Calculated properties

Q: What does r2SCAN with half a core hole give for an O atom (of a hydroxyl; neighbours Ga at 1.88 Å (which has 4 O), Zn at 2.09 Å (5 O), Zn at 2.25 Å (5 O); H at 0.974 Å; 0.97 Å from the defect) at interstitial H (charge +1; as a hydroxyl; nearest metals Ga at 2.4 Å, Zn at 2.5 Å, Zn at 2.7 Å, Zn at 2.8 Å and Ga at 3.0 Å) in non-crystalline InGaZnO4 (remark: such values missed their lab check; a learned potential made the glass)?
A: The shift of the onset of the O K-edge absorption (relative to the same atom without the defect) is 2.62 eV and the shift of the centroid of the O K-edge absorption (relative to the same atom without the defect) is 1.10 eV.

Q: What does harmonic transition-state theory on rev-vdW-DF2 give for the reaction cyclo[CH2CH2CH2CH2CH2CH2]* → cyclo[CH2CH2CH2CH2CH2CH]* + H* on Si-terminated Mo3Si(110) (remark: this method missed its lab check on barriers; the barrier may be too low, as DFT didn't follow the whole path)?
A: The log10 of the forward rate constant in s⁻¹ (200 °C) is 0.1, the log10 of the forward rate constant in s⁻¹ (300 °C) is 2.2, the log10 of the forward rate constant in s⁻¹ (400 °C) is 3.7, the log10 of the backward rate constant in s⁻¹ (300 °C, per site at unit coverages) is 4.1 and the log10 of the reaction probability per collision from the gas (300 °C) is -9.0.

Q: What does r2SCAN+rVV10 give for the reaction [C5H7O2]* + HfCl4 → Cl* + [C5H7O2]HfCl3* at a full inhibitor layer of acetylacetone (enol) (bound by Hacac → C5H7O2* + ½ H2; 2.7 per nm²) on clean W(110) (cell footprint 1.48 nm²) (remark: an unconfirmed saddle)?
A: The reacting Hf-O distance at the transition state is 3.33 Å, the reacting Hf-Cl distance at the transition state is 2.39 Å and the reacting Cl-W distance at the transition state is 2.74 Å.

Q: What does r2SCAN meta-GGA give for interstitial Ti at the Lomer edge dislocation in Si in Fd-3m (Burgers vector 1/2⟨110⟩, line along ⟨110⟩, glide plane (001), core structure: 5/7 ring, one defect per 15.4 Å of line) (remark: this method missed its lab check; the clean core has a lower form, which was corrected for; the crystal between the cell's cores is strongly sheared)?
A: The binding energy to the dislocation (positive if they attract, Fermi level 0.21 eV above the valence band) is 0.32 eV and the binding energy to the dislocation (positive if they attract, Fermi level 0.54 eV above the valence band) is 0.59 eV.

Task: estimate the transition-state theory on optB88-vdW//r2SCAN+rVV10 result for the reaction CF3C2H4SH → C3H4F3S* + H* (by C-H scission) on clean Ru(0001) (1.01 nm² supercell, gas pressure 10 Pa) (remark: r2SCAN+rVV10 missed its lab check on sticking probabilities; assumes that the H is carried off; with estimated vibrations).
Answer: log10 of the net rate per site in s⁻¹, ignoring competing reactions (150 °C) 4.2, log10 of the net rate per site in s⁻¹, ignoring competing reactions (250 °C) 4.3, log10 of the net rate per site in s⁻¹, ignoring competing reactions (350 °C) 4.2 and log10 of the net rate per site in s⁻¹, ignoring competing reactions (450 °C) 4.1

Task: estimate the scalar-relativistic LDA result for the Ca + I system (two neutral atoms in free space) (lowest-lying state found, central collision (b = 0), energy in the centre-of-mass frame) (remark: not checked against measurements).
Answer: distance of closest approach (at 1000 eV) 0.607 Å and distance of closest approach (at 3000 eV) 0.416 Å

Task: estimate the PBE0-D3(BJ)//ωB97X-D3(BJ) result for the gas-phase DEA pathway from Mo(OAc)3 to the fragment anion OAc⁻ and its neutral counterpart Mo(OAc)2 (remark: not checked against measurements).
Answer: thermochemical threshold energy at 0 K 0.94 eV

Q: What does DFT (PBEsol) give for polar orthorhombic Hf0.5Zr0.5O2 (space group Pca2_1) with 12.5% of the cations replaced by La and 12.5% by Ta (fully relaxed Hf12Zr12La4Ta4O64 supercell, one special quasi-random structure) (remark: not checked against measurements; the polar phase is strongly distorted)?
A: The mean optical permittivity is 5.30.

Q: What does PBE0-D3(BJ) give for the gas-phase reaction TaCl4(NEtMe) → TaCl3(NEtMe) + Cl?
A: The bond dissociation enthalpy at 298 K is 363.6 kJ/mol and the reaction entropy at 298 K and 1 bar is 133 J/(mol K).

Q: What does transition-state theory on optB88-vdW//r2SCAN+rVV10 give for trimethylindium adsorbed on a full inhibitor layer of butanethiol (bound by BuSH → C4H9S* + ½ H2; 5.9 per nm²) on bare Mo(110) (1.54 nm² cell) (remark: not checked against measurements; with estimated vibrations)?
A: The Arrhenius activation energy of molecular desorption (250 °C) is 0.43 eV, the log10 of the rate constant of molecular desorption in s⁻¹ (150 °C) is 11.2, the log10 of the rate constant of molecular desorption in s⁻¹ (250 °C) is 12.2 and the log10 of the rate constant of molecular desorption in s⁻¹ (350 °C) is 12.8.

Task: estimate the a collision-limit estimate on PBE0-D3(BJ) result for the gas-phase reaction B(CH2Ph)Cl2 → BCl2 + CH2Ph (remark: not checked against measurements).
Answer: log10 of an upper bound on the high-pressure rate constant in s⁻¹ (200 °C) -21.3, log10 of an upper bound on the high-pressure rate constant in s⁻¹ (300 °C) -14.1 and log10 of an upper bound on the high-pressure rate constant in s⁻¹ (400 °C) -9.1

Q: What does HSE06-D3(BJ)//r2SCAN+rVV10 give for the reaction [C3H6Cl2Si]H* + RuO4 → [C3H6Cl2Si]ORuO2(OH)* at a full inhibitor layer of trichloro(propyl)silane (bound by Si(nPr)Cl3 + H* → SiC3H7Cl2* + HCl; 2.6 per nm²), less one molecule per cell, on non-crystalline Si3N4 with 4.3 surface NH2 and 4.3 surface NH per square nanometer (cell footprint 1.16 nm²) (remark: not checked against measurements; from a constrained structure, not a true saddle; its edge-sharing tetrahedra may be unusually reactive; one patch of a glass that a learned potential made; the slab has a lower form)?
A: The transition-state energy (relative to the separated reactants) is -0.14 eV and the activation barrier (from the adsorbed state) is 0.36 eV.

Task: estimate the B2GP-PLYP-D3(BJ)//ωB97X-D3(BJ) result for the NbF4(CO) + F channel of gas-phase NbF5(CO) dissociation (remark: not checked against measurements).
Answer: bond dissociation energy at 0 K 5.28 eV

Task: estimate the r2SCAN-D4/SMD//B3LYP-D4 with no outer waters and a literature proton hydration energy result for the aqueous equilibrium [VO2(H3PO4)(H2O)3]⁺ ⇌ [VO2(H2PO4)(H2O)3] + H⁺ (ligand, in any protonation state: phosphate) (remark: the same calculation in ωB97M-V/SMD missed its lab check; the method's mean absolute error on like measurements is 4.0 log units).
Answer: pKa at 25 °C -4.7

Task: estimate the LDA on rescaled PBEsol geometries result for the open step edge parallel to [11-2] between (111) terraces of nickel disilicide (NiSi2) (fluorite structure, unreconstructed, terrace ending in a whole Si-Ni-Si layer, one layer high, from the vicinal (021) surface with terraces 3.8 Å wide, second lowest-energy edge termination in PBEsol at midway chemical potentials, whose least coordinated atom is Ni with 4 neighbours, with 1 fewer Si atom per period than the crystal and its terraces would have) (remark: the same calculation in r2SCAN+rVV10 missed its lab check).
Answer: step formation energy per period (chemical potentials midway between the pure elements' limits) 1328 meV, step formation energy per length (chemical potentials midway between the pure elements' limits) 202.2 meV/Å, step formation energy per period (Ni-rich, at pure Ni's chemical potential) 983 meV and step formation energy per period (Si-rich, at pure Si's chemical potential) 1673 meV

Q: What does r2SCAN meta-GGA give for a stack of orthorhombic Hf0.5Zr0.5O2 between W(001) electrodes with 6.0 more O per nm² (interface 2) (remark: one small model of the interface; the same calculation in HSE06 failed its lab check on electron barriers)?
A: The hole barrier from the Fermi level to the oxide's VBM is 2.76 eV.

Task: estimate the PBE0-D3(BJ)//ωB97X-D3(BJ) result for gaseous GeH(OH)3 (name: trihydroxygermane) (remark: not checked against measurements).
Answer: vertical ionization energy 11.18 eV and adiabatic ionization energy 10.49 eV

Task: estimate the r2SCAN meta-GGA result for H_i defect in amorphous Ga-Zn oxide, cation ratio Ga:Zn = 1:5 (remark: a learned potential made the glass; not checked against measurements; some of its traps are shallow in r2SCAN, and may ionise in a larger cell).
Answer: standard deviation over sites of the energy as a hydroxyl beside two trapped electrons less that as a hydride (charge -1) 0.26 eV

Task: estimate the ωB97M-V/SMD//B3LYP-D4 result for hydrolytic silicon–silicon bond rupture facilitated by ethane-1,2-diamine in a SiH2(SiH3)-SiH3 cluster representing silicon in aqueous medium (extra explicit waters: 3, etchant: 1 M, mechanism: associative) (remark: this method missed its lab check; in ωB97M-V/SMD it lies below a neighboring minimum, so is no barrier from that side).
Answer: Gibbs energy of the third transition state relative to the separated reactants (H transfer, 25 °C) 61.9 kJ/mol

Q: What does r2SCAN+rVV10 give for initially bare C-type (bixbyite) In2O3(111) after 2-for-1 substitution of F for O at 6.8 O sites per square nanometer (simulation cell with a 1.78 nm² cross-section parallel to the surface) (remark: a rebuilt layer, which a real surface needn't reach)?
A: The mean Bader charge before the modification (surface In bonded to 3 F of the added atoms) is 1.91 e, the mean Bader charge after the modification (surface In bonded to 3 F of the added atoms) is 2.06 e, the mean length of the intact back bonds to O before the modification (surface In bonded to 3 F of the added atoms) is 2.196 Å and the mean length of the intact back bonds to O after the modification (surface In bonded to 3 F of the added atoms) is 2.168 Å.

Task: estimate the r2SCAN+rVV10 result for adsorption system of CH3F on hydroxylated HfO2(-111) (monoclinic phase), 2.3 terminal and 2.3 bridging OH nm^-2 (molecularly adsorbed at 0.76 per nm²).
Answer: deformation energy of the surface 0.09 eV, deformation energy of the adsorbate 0.04 eV, interaction energy of the deformed adsorbate and surface -0.94 eV, nonlocal dispersion term of the adsorption energy -0.20 eV, zero-point energy change on adsorption 0.06 eV and highest harmonic wavenumber of the adsorbate 3175 cm-1

Q: What does r2SCAN+rVV10 give for the Na_In defect in indium arsenide (InAs) (remark: this charge state isn't settled)?
A: The Bader charge of the Na atom (defect charge 0) is 0.80 e.

Task: estimate the PBEsol on r2SCAN geometries result for the recoil ejection of Cl from the surface of (2×1)-reconstructed Si0.5Ge0.5(100) surface with every dimer atom capped by a single Cl (outermost Cl atom with 1 Cl-Ge bond to the surface, recoil along the outward surface normal, 1.22 nm² cell, 0 K) (remark: not checked against measurements).
Answer: frozen-atom removal energy (to take neutral Cl far away with every atom frozen) 3.80 eV

Q: What does harmonic transition-state theory on r2SCAN+rVV10//rev-vdW-DF2 give for the reaction CH3OH* → CH3O* + H* on Rh(111) (remark: the same calculation in rev-vdW-DF2 missed its lab check on barriers; the slab's lower magnetic state isn't used)?
A: The log10 of the forward rate constant in s⁻¹ (200 °C) is 5.6, the log10 of the forward rate constant in s⁻¹ (300 °C) is 6.8, the log10 of the forward rate constant in s⁻¹ (400 °C) is 7.7, the log10 of the backward rate constant in s⁻¹ (300 °C, per site at unit coverages) is 3.9 and the log10 of the reaction probability per collision from the gas (300 °C) is -2.4.